Computed values

The Al_{Mg} defect in La4Mg3 (space group Cmmm) (1/12 substitution) was studied in r2SCAN+SOC, where its mean density of states in a window of roughly ±0.4 eV centred on E_F equals 1.263 states/eV per atom.
La4Ir3Cu (space group Pmm2) was studied in r²SCAN, where its mean density of states in a window of roughly ±0.4 eV centred on E_F equals 0.538 states/eV per atom.